Computed values

## reaction CrOF(g) + e⁻ → CrO⁻(g) + F(g)
PBE0-D3(BJ)//ωB97X-D3(BJ) results
remark: not checked against measurements; a ground state's spin is unsure
thermochemical threshold energy at 0 K: 4.27 eV

## gas-phase bond fission of TiCl(OH)3 yielding Ti(OH)3 + Cl
PBE0-D3(BJ)//ωB97X-D3(BJ) results
remark: not checked against measurements
bond dissociation energy at 0 K: 4.19 eV

## GaP (gallium(III) phosphide) (space group F-43m), Sn_Ga at the Ga core of the Lomer edge dislocation, Burgers vector 1/2⟨110⟩, line along ⟨110⟩, glide plane (001), core structure: 5/7 ring, one defect per 15.4 Å of line
HSE06 on r2SCAN geometries results
remark: not checked against measurements; the crystal between the cell's cores is strongly sheared
most stable charge state (at the core, Fermi level at mid-gap): 1 e
most stable charge state (in the bulk, Fermi level at mid-gap): 1 e

## SiC (silicon carbide) (space group P63mc), 4H, relaxed (pure) shear in the (0001)[2-1-10] system
RPBE results
true shear stress (at 21% shear strain): 26.7 GPa
true shear stress (at 24.5% shear strain): 29.0 GPa
true shear stress (at 28% shear strain): 30.5 GPa
true shear stress (at 31.5% shear strain): 30.7 GPa
true shear stress (at 33.2% shear strain): 30.5 GPa

## clean Ru(0001), reaction [C5H6O2]H* + Ru(dmpd)2 → [C5H6O2]Ru(dmpd)* + Hdmpd (Ru(dmpd)2 = bis(2,4-dimethylpentadienyl)ruthenium) at a full inhibitor layer of acetylacetone (enol) (bound by Hacac → C5H7O2* + ½ H2; 2.5 per nm²), 1.57 nm² surface unit cell, gas-phase pressure of 10 Pa
transition-state theory on rev-vdW-DF2//r2SCAN+rVV10 results
remark: not checked against measurements; with estimated vibrations
log10 of the net rate per site in s⁻¹, ignoring competing reactions (150 °C): -16.7
log10 of the net rate per site in s⁻¹, ignoring competing reactions (250 °C): -14.1
log10 of the net rate per site in s⁻¹, ignoring competing reactions (350 °C): -12.2

## alpha-quartz silicon dioxide (space group P3221), point defect Mg_Si, overall spin moment 1 μB when the defect charge is -1, 0 μB when it is -2
DFT (r2SCAN) results
remark: such barriers missed their lab check, and real ones can be far lower
Marcus capture barrier (hole capture at charge -2): 1.16 eV

## gas-phase reaction NbCl4(NiPr2) → NbCl4 + NiPr2
a collision-limit estimate on ωB97M(2)//PBE0-D3(BJ) results
remark: not checked against measurements
log10 of an upper bound on the high-pressure rate constant in s⁻¹ (200 °C): -8.4
log10 of an upper bound on the high-pressure rate constant in s⁻¹ (300 °C): -3.4
log10 of an upper bound on the high-pressure rate constant in s⁻¹ (400 °C): 0.1

## amorphous indium gallium oxide with an atomic In:Ga ratio of 1:1, O atom (bonded to 2 In and 1 Ga; 2.78 Å from the defect) at an O vacancy holding one H (charge -1; as H on metal; the missing O was bonded to 2 In and 1 Ga; nearest metals Ga at 1.7 Å, In at 2.3 Å, In at 2.4 Å, Ga at 3.1 Å and In at 3.2 Å)
DFT (r2SCAN) results
remark: such values missed their lab check; a learned potential made the glass; metals trap two of the electrons, and in HSE06 such forms are almost never as stable as charge +1
quadrupole coupling C_Q of ¹⁷O: -5.51 MHz
field-gradient asymmetry η: 0.86

## diamond-cubic Ge (space group Fd-3m), interstitial H, net spin 1 μB at charge 0 and 0 μB at charge -1, in a metastable form at charge 0
DD-r2SCAN results
remark: one charge is never the lowest (negative U); from an extrapolated curve; such barriers missed their lab check, and real ones can be far lower
classical capture barrier from the configuration-coordinate curves (electron capture at charge 0): 0.51 eV
Marcus capture barrier (electron capture at charge 0): 0.66 eV
classical capture barrier from the configuration-coordinate curves (hole capture at charge -1): 0.00 eV
Marcus capture barrier (hole capture at charge -1): 0.00 eV

## Si (silicon), C_Si–O_i complex, charge 0, Cs symmetry, local vibrational mode: the 5th highest of 5
DFT (r2SCAN) results
isotope shift of the harmonic wavenumber (¹³C in place of ¹²C at the defect's C): -16.8 cm-1

## CH3CH2CH2(ads) → CH3CHCH2(ads) + H(ads) on Al-terminated RuAl(100)
harmonic transition-state theory on RPBE//rev-vdW-DF2 results
log10 of the forward rate constant in s⁻¹ (200 °C): 1.7
log10 of the forward rate constant in s⁻¹ (300 °C): 3.7
log10 of the forward rate constant in s⁻¹ (400 °C): 5.1
log10 of the backward rate constant in s⁻¹ (300 °C, per site at unit coverages): 8.1

## pristine α-Al2O3(0001), surface O atom (bonded to H and 3 Al; donating an H bond to O; 0.1 Å below the adsorbate-free surface's top heavy atom) beside reacted hexafluoroacetylacetone (enol) (split into C5HF6O2 (on Al) and H (on O)), at a coverage of 0.73/nm²
r2SCAN ΔSCF on r2SCAN+rVV10 geometries results
remark: its lab check passed, but had no case like this; other products may be lower
core-level O 1s binding energy (from the vacuum level of the adsorbate-free surface, calibrated to one measured line): 538.16 eV
core-level O 1s binding-energy shift (relative to the substrate's own line): 2.82 eV
initial-state part of the O 1s shift (relative to the substrate's own line): 2.08 eV
final-state (screening) part of the O 1s shift (relative to the substrate's own line): 0.74 eV

## gas-phase dissociation YCl3(NHMe2)⁺ (in loosely held pieces) → YCl3 + HNMe2⁺
ωB97M-V//ωB97X-D3(BJ) results
remark: not checked against measurements
dissociation energy at 0 K: 0.57 eV

## the gas-phase reaction LuI3 → LuI2 + I
CCSD(T)//PBE0-D3(BJ) results
remark: not checked against measurements
bond dissociation enthalpy at 298 K: 364.5 kJ/mol

## Si on the Hf sublattice at the 180° domain boundary on (100) in polar orthorhombic Hf0.5Zr0.5O2 (Pca2_1, No. 29), defect in charge state 0 at (0, 0, 0) of the nonpolar parent phase's cell, one per 51 Å² of wall, cations ordered in alternate (001) layers, tetragonal pattern conserved, polar layers in registry
PBEsol on r2SCAN+rVV10 geometries results
remark: not checked against measurements; the defect partly reverses its neighbours; the wall slides freely from some places; the fixed cell favours places midway through a step; the wall is held partway through a step, so it depends on the defects' spacing
binding energy to the wall (positive if they attract): 0.325 eV

## sublimation of Mo2Cl10, Pnma molecular crystal, 4 f.u. per primitive cell
PBE0-D4//rev-vdW-DF2 results
remark: the same calculation in rev-vdW-DF2 missed its lab check on differences between like compounds; the crystal's electronic state is unsure
static sublimation energy (no vibrations): 119.0 kJ/mol
sublimation enthalpy at 298 K: 114.2 kJ/mol
D4 dispersion part of the static sublimation energy: 146.9 kJ/mol

## amorphous In-Ga-Zn oxide (In:Ga:Zn = 1:2:1), O atom (bonded to 3 Ga; 3.99 Å from the defect) at interstitial H (charge +1; as a hydroxyl; nearest metals Ga at 2.5 Å, In at 2.7 Å, Zn at 2.7 Å, In at 2.9 Å and Ga at 2.9 Å)
DFT (r2SCAN) results
remark: not checked against measurements; a learned potential made the glass; without the cell's charged background, about 0.2 eV higher per unit of positive charge; with the core hole its sign may differ
initial-state O 1s binding-energy shift (relative to its element's mean in the defect-free film): 0.78 eV
initial-state O 1s binding-energy shift (relative to the same atom without the defect): -0.04 eV

## Ag_2 on F-terminated TiN(111), F filling every site of the next N layer, unreacted adsorbed state
RPBE results
remark: the same calculation in r2SCAN+rVV10 missed its lab check; an idealized termination
energy of the heaped or upright form less the flat-lying form: 0.00 eV

## (11-22)/(11-22) symmetric tilt interface with common [1-100] axis between two grains of hcp Os
DFT-PBEsol results
remark: not checked against measurements
work of separation: 7.60 J/m²

## Ni5Al3 (space group Cmmm), point defect Cl_Ni, the 4e Ni site, with the a axis shorter than b
PBEsol + defect scattering theory results
remark: not checked against measurements
residual resistivity in the dilute limit (averaged over directions): 43.9 μΩ cm per at.%

## reaction Rh(C2H4)2(Cp)* + H* → Rh(C2H4)2* + CpH* on Rh(111)
r2SCAN+rVV10//rev-vdW-DF2 results
remark: the same calculation in rev-vdW-DF2 missed its lab check; only an estimate, as no saddle converged; the slab's lower magnetic state isn't used
activation barrier from the separately adsorbed reactants: 1.00 eV

## two-atom system of uncharged Cr and Zr in free space, lowest-energy electronic solution found, interaction potential in units of the bare nucleus–nucleus Coulomb energy
scalar-relativistic r2SCAN results
remark: not checked against measurements
screening function (0.6 Å apart): 0.0392
screening function (0.7 Å apart): 0.0266
screening function (0.8 Å apart): 0.0173

## hydrogenated amorphous silicon (a-Si:H) containing 10% hydrogen (H12Si108 supercell), reaction Si-Si + NH3 → Si-NH2 + H-Si of one molecule with one Si-Si bond, at the bond with the lowest TS energy found
rev-vdW-DF2 on r2SCAN+rVV10 geometries results
remark: barely checked against measurements; a learned potential made the glass; probably about 0.2 eV too low, to judge by coupled cluster on molecules; includes the molecule's move from another atom, where it may react more easily
activation barrier (from the molecule's lowest state beside the bond): 2.01 eV

## amorphous oxide with a metal composition of In:Ga:Zn = 1:1:4, Zn atom (bonded to 4 O; 3.62 Å from the defect) at an O vacancy holding two H (charge 0; as two H on metals; the missing O was bonded to 1 Ga and 2 Zn; nearest metals Zn at 1.8 Å, Zn at 1.9 Å, Ga at 2.4 Å, Zn at 3.3 Å and Ga at 3.3 Å)
DFT (r2SCAN) results
remark: such values missed their lab check; a learned potential made the glass; the sign means little, as η is near 1
quadrupole coupling C_Q of ⁶⁷Zn: 13.5 MHz
field-gradient asymmetry η: 0.99

## gaseous SiFI⁻, doublet, anion of: fluoroiodosilylene
ωB97X-D3(BJ) results
Hirshfeld charge on the Si atom: -0.27 e
Hirshfeld charge on the F atom: -0.29 e
Hirshfeld charge on the I atom: -0.44 e
Hirshfeld spin population on the Si atom: 0.85
Hirshfeld spin population on the F atom: 0.06
Hirshfeld spin population on the I atom: 0.09

## Al5Mo (space group R-3c), point defect Al_i, Al-Al split interstitial on the Al site, lowest-energy configuration found
r2SCAN + dilute-defect thermodynamics with r2SCAN vibrations results
remark: not checked against measurements
log10 of the equilibrium concentration per lattice site at 400 °C (stoichiometric crystal): -31.6
log10 of the equilibrium concentration per lattice site at 400 °C (0.2 at.% excess Al): -30.9
log10 of the equilibrium concentration per lattice site at 400 °C (0.2 at.% excess Mo): -33.8

## amorphous oxide with a metal composition of In:Ga:Zn = 1:3:2, O atom (bonded to 3 Ga at 1.87 to 1.88 Å), sample 4, generated by quenching, no defect introduced
LAK on r2SCAN geometries results
remark: such values missed their lab check; a learned potential made the glass
quadrupole coupling C_Q of ¹⁷O: 5.46 MHz

## polar orthorhombic (Pca21) Hf0.5Zr0.5O2, (001) film, -1% biaxial strain, Hf16Zr16O64 SQS cell, homogeneous polarization switching via Pbcm with O crossing the cation planes
r2SCAN+rVV10 results
mean travel of the anions relative to the cations: 0.683 Å
effective charge of an anion over its travel: -2.00 e

## Si–O bond-breaking reaction of the SiO2 model cluster SiF3-OSiH3 with HO2⁻ (O–O bond retained) in water, 3 additional explicit water molecules, 1 M etchant, associative mechanism
r2SCAN-D4/SMD//B3LYP-D4 results
remark: this method missed its lab check
Gibbs energy of the fourth transition state relative to the separated reactants (3 H transfers, 25 °C): -22.9 kJ/mol
Gibbs energy of the fourth intermediate relative to the separated reactants (adduct, 25 °C): -26.5 kJ/mol
Gibbs energy of the product complex relative to the separated reactants (25 °C): -46.7 kJ/mol

## 2-atom Cu cluster on θ-TaN(0001) with a full layer of NH in the sites of the next N, lowest-energy isomer identified, without surface reaction
r2SCAN+rVV10 results
remark: this method missed its lab check; the program warned about an electronic state; the slab's magnetism may be an artefact; an idealized termination
binding energy per atom against isolated adatoms (positive if bound): 0.00 eV
energy to detach one atom as an isolated adatom: 0.00 eV
energy per atom relative to the bulk metal: 2.15 eV
binding energy per atom against free atoms (positive if bound): 1.99 eV

## perovskite SrTiO3/SrZrO3 (111) superlattice, alternating layers 1 and 3 cation planes thick, mechanically free
r2SCAN+rVV10 results
remark: not checked against measurements
energy relative to 0.25 perovskite SrTiO3 + 0.75 perovskite SrZrO3: 61.3 meV per formula unit

## gaseous TiCl3(NHtBu), name: (tert-butylamido)trichlorotitanium
ωB97M-V without VV10//ωB97X-D3(BJ) results
dipole moment: 4.02 D